First-principles data

HSE06 predicts that Bi1 Br1 Ca1 Se1 Te1 (C2/m, No. 12) (remark: doubtful: it includes the strain energy of another functional's geometry) has an excess enthalpy over a mechanical mixture of C2/m CaBiSe$_2$Br and C2/m CaBiTe$_2$Br of -1.514 meV per atom.